Formula  Symmetry  Theory  Net magnetic moment [μB/atom]
Cu2NaS2  P-3m1  DFT-r2SCAN  0.00
AsBrHg3O4  P213  DFT-r2SCAN  0.00